Calculated properties

formula, symmetry, functional, result
LaTaB4, P6/mmm, r2SCAN meta-GGA, absorption of a small sphere in water (400 to 700 nm) 12 μm²/μm³; absorption of a small sphere in water (700 to 1350 nm) 4.3 μm²/μm³
NaLiPaBr6, P-31c, r2SCAN+rVV10, electron density of states mass 19 m_e; effective density of conduction states at 300 K 2e+21 per cm³; distance to the next conduction band of its spin 0.00 eV; distance to the conduction bottom of the other spin 0.37 eV; hole density of states mass 27 m_e; effective density of valence states at 300 K 3.4e+21 per cm³
MnN2S2, P-1, r2SCAN+rVV10, largest spin moment within a sphere 2.94 μB
La2RhZnIn, P21/m, r2SCAN meta-GGA, field gradient Vzz (Rh) 10.9 ×10²¹ V/m²; field gradient's asymmetry (Rh) 0.91; field gradient Vzz (Zn) -3.63 ×10²¹ V/m²; field gradient's asymmetry (Zn) 0.97; quadrupole coupling size (Zn) 10.7 MHz; highest NQR line (Zn) 2.85 MHz